compound & space group & case & theory & result \\
\hline
La$_{3}$C$_{3}$Cl$_{2}$ & P2$_{1}$/c & - & r2SCAN meta-GGA & plasma frequency 2.18 eV; rms Fermi velocity 3.49 ×10⁵ m/s; resistivity times mean free path 42.4 ×10⁻¹⁶ Ω m²; lowest plasma frequency 0.41 eV; highest plasma frequency 3.39 eV; resistivity times mean free path along best axis 18.8 ×10⁻¹⁶ Ω m² \\
trigonal Cu$_2$TbGdO$_4$ & P$\bar{3}$m1, trigonal & - & r2SCAN meta-GGA & volume 15.8 Å³ per atom \\
La$_{2}$NiPt$_{3}$Al$_{4}$ & P-4m2 & - & r2SCAN meta-GGA & states at the Fermi level 0.74 per eV per atom \\
Ba2AlTeO6 & R-3m & - & r2SCAN shifted to the HSE06 gap & refractive index at 589 nm (across c) 2.02; refractive index at 589 nm (along c) 2.04 \\
Ni$_{6}$Be$_{5}$B & Cmmm & - & r2SCAN meta-GGA & mean Bader charge (Ni) -1.26 e; mean Bader charge (Be) 1.57 e; mean Bader charge (B) -0.29 e \\
Li$_{2}$AgLaCl$_{6}$ & R3 & - & r2SCAN meta-GGA & energy of formation -2.02 eV per atom \\
RbYMgBr6 & P-31c & - & r2SCAN+rVV10 & energy above hull 27 meV/atom; cohesive energy 3.73 eV/atom; density 3.53 g/cm³ \\
SrCu$_{4}$SbP$_{2}$ & P4/mmm & - & r2SCAN meta-GGA & quadrupole coupling size (Cu) 18.3 MHz; highest NQR line (Cu) 9.16 MHz; field gradient Vzz (Sb) -7.44 ×10²¹ V/m²; field gradient's asymmetry (Sb) 0.00; quadrupole coupling size (Sb) 97.7 MHz; highest NQR line (Sb) 29.3 MHz \\
TiGe$_{2}$O$_{6}$ & C2/c & - & r2SCAN meta-GGA & bulk modulus 96 GPa \\
Y$_{3}$C$_{2}$ & R-3c & - & r2SCAN meta-GGA & unscreened plasma energy of free electrons 1.89 eV; least unscreened plasma energy over polarisations 1.13 eV; lowest plasmon 11.42 eV; sunlight absorbed by an opaque piece 60 %; daylight through a 10 nm film 38 %; width of hyperbolic range 0.03 eV \\
Tl$_{3}$IrF$_{7}$ & Cm & Ir-193 Mossbauer data & r2SCAN+rVV10 & isomer shift against Ir metal (Ir) -1.73 mm/s \\
LiCa$_{2}$CuN$_{2}$ & P4$_{2}$/mnm & - & r2SCAN meta-GGA & bulk over shear modulus 1.82; longitudinal sound speed 6.63 km/s; transverse sound speed 3.74 km/s; mean sound speed 4.16 km/s; Debye temperature 499 K; minimum lattice thermal conductivity 1.3 W/(m K) \\
FePt$_{3}$ & I4/mmm & - & r2SCAN meta-GGA & mean Bader basin volume (Fe) 9.6 Å³; mean Bader basin volume (Pt) 16.4 Å³ \\
K$_{2}$Hg$_{3}$Ge$_{2}$S$_{8}$ & C2 & - & r2SCAN+rVV10 & bulk over shear modulus 2.08; longitudinal sound speed 2.97 km/s; transverse sound speed 1.61 km/s; mean sound speed 1.79 km/s; Debye temperature 181 K; minimum lattice thermal conductivity 0.40 W/(m K) \\
YSeS & I4/mmm & - & r2SCAN meta-GGA & energy of formation -1.85 eV per atom \\
Yb2Co12P7 & P-6 & - & r2SCAN meta-GGA & states at the Fermi level 0.46 per eV per atom \\